Compound, System, Method, Remark, "Standard deviation of the complete electron paramagnetic resonance line shape from hyperfine coupling to indium, gallium and hydrogen nuclei [mT]", "Standard deviation of the full EPR spectrum due to In, Ga and H hyperfine splittings excluding the largest-contributing nucleus [mT]", Normalized participation ratio of the spin density (~180-atom cell)
amorphous In-Ga oxide (In:Ga = 3:1), "O vacancy (charge +1; the missing O was bonded to 2 In and 1 Ga; nearest metals Ga at 1.7 Å, In at 2.3 Å, In at 2.4 Å, In at 3.1 Å and Ga at 3.5 Å)", HSE06 on r²SCAN geometries, not checked against measurements; a learned potential made the glass; this form is never the stable one in HSE06, 72.1, 17.3, 0.034